* a-InGaZnO4 cooled at a rate of 270 × 10¹² K/s, Ga atom (neighbours O at 1.88, 1.88, 1.92 and 2.05 Å; H at 1.68 Å; nearest metal Zn at 3.12 Å; 1.68 Å from the defect) at an O vacancy with one H 2.3 Å away (charge -1; as H on metal; the missing O was bonded to 2 In and 2 Zn; the metals nearest to the vacant site are Zn at 1.6 Å, In at 1.8 Å, Zn at 1.9 Å, In at 2.3 Å and Ga at 3.4 Å): DFT (r2SCAN) (remark: such values missed their lab check; a learned potential made the glass; it may ionize in a larger cell; metals trap two of the electrons, and in HSE06 such forms are almost never as stable as charge +1) C_Q(⁷¹Ga) 19.0 MHz, asymmetry parameter η of the electric field gradient tensor 0.37